Formula & Case & Method & Remark & Impurity segregation energy with respect to the substitutional position in bulk Cu (negative = attractive) [eV] \\
\hline
Cr solute at the Σ5(210)[001] STGB in fcc Cu & replacing the least crowded copper atom, one solute atom for every 0.86 nm² & r²SCAN & this method missed its lab check & -0.34 \\